First-principles data

Compound; Symmetry; System; Functional; Remark; Result
InNTi2 MAX phase(11-20) slab; -; thickness t = 4.6 Å; LDA; -; density of states within about 0.2 eV of the Fermi level 0.502 states/eV per atom
HfPtZn intermetallic; Cmcm; (100) facet, thickness t = 8.6 Å; PBEsol; doubtful; density of states within about 0.2 eV of the Fermi level 0.628 states/eV per atom
CoNi3Cu2 intermetallic; P4mm; (110) facet, thickness t = 5.2 Å; HSE06; doubtful; "density of states within about 0.2 eV of the Fermi level 0.252 states/eV per atom; spin polarisation near the Fermi level -3.61 %"
Mg3Pd intermetallic; P63/mmc; (11-20) facet, thickness t = 4.6 Å; PBEsol; doubtful; density of states within about 0.2 eV of the Fermi level 0.449 states/eV per atom
W2ReS3Se3; Cm; sheet, 1 layer; r²SCAN+D3(BJ)-ATM; -; density of states within about 0.2 eV of the Fermi level 0.456 states/eV per atom
Co3NiAl3; R3m; -; r2SCAN; -; "density of states within about 0.2 eV of the Fermi level 0.901 states/eV per atom; spin polarisation near the Fermi level -63.47 %; largest spin moment on one atom 1.754 μB"
Ta4W2Mo3 intermetallic; P-3m1; (10-10) facet, thickness t = 3.9 Å; PBEsol; -; density of states within about 0.2 eV of the Fermi level 1.200 states/eV per atom
PtSeTe; P-3m1; 2D sheet, N = 3 layers; vdW-DF-C09; -; density of states within about 0.2 eV of the Fermi level 0.322 states/eV per atom
ScHfZn2 intermetallic; -; (110)-cut slab, about 9 Å thick, with silver in place of the outermost hafnium; PBEsol; -; density of states within about 0.2 eV of the Fermi level 0.757 states/eV per atom
VMoRu intermetallic; P4/nmm; (100) facet, thickness t = 7.5 Å; rev-vdW-DF2; -; density of states within about 0.2 eV of the Fermi level 0.996 states/eV per atom
Ru4RhAl5 intermetallic; -; (110)-cut slab, ~9 Å thick ({310} of the parent cubic lattice), outermost Al replaced by Ga; r2SCAN; -; density of states within about 0.2 eV of the Fermi level 0.774 states/eV per atom
Rh8Pt intermetallic; -; (110)-cut slab, roughly 11 Å in thickness, corresponding to a {100} face of the cubic parent; r2SCAN; -; density of states within about 0.2 eV of the Fermi level 1.453 states/eV per atom